| crystal | symmetry | theory | result |
|---|---|---|---|
| ordered VI0.5Br2.5 | P1, No. 1 | r²SCAN+U+rVV10 | number of 3d electrons per vanadium atom in filled states 3.5; occupied V 3d band center relative to the valence band maximum -1.79 eV; number of 5p electrons per iodine atom in filled states 5.2; occupied I 5p band center relative to the valence band maximum -1.40 eV; number of 4p electrons per bromine atom in filled states 5.4; occupied Br 4p band center relative to the valence band maximum -2.27 eV |
| LaGa | P212121 | r2SCAN meta-GGA | V/N 26.7 Å3/atom |
| ZnAuAc | P63/mmc, No. 194 | r2SCAN meta-GGA | mean Bader effective charge Q_B of Ac 1.68 e; mean Bader effective charge Q_B of Au -1.46 e; mean Bader effective charge Q_B of Zn -0.22 e |
| InAgRbBr6 | C2, No. 5 | r²SCAN+rVV10 shifted to the HSE06 gap | principal refractive index at 589 nm (37° from a) 2.02; refractive index at 589 nm in a direction 42° from the b axis 2.14; refractive index at 589 nm at 29° to the c axis 2.28 |
| Pb3Ca5 | P63/mcm, No. 193 | r2SCAN meta-GGA | principal EFG component V_zz at the Pb site 44.8 ×10²¹ V/m²; (V_xx − V_yy)/V_zz at the Pb site 0.64 |
| BaAs2S4 | Cc | HSE06 hybrid DFT | theoretical smallest valence-to-conduction band separation at the same k-point 2.89 eV; bandgap calculated with spin–orbit coupling (SOC) 2.80 eV |
| GaZn2Au2Sc | P-3m1, No. 164 | r2SCAN meta-GGA | R(450 nm) 58 %; R(550 nm) 68 %; R(633 nm) 68 %; R(650 nm) 68 % |
| SrO2 (strontium peroxide) | Immm, No. 71 | r2SCAN meta-GGA | magnitude of e²qQ/h at the O site 18.7 MHz; max. NQR freq. (O) 5.61 MHz |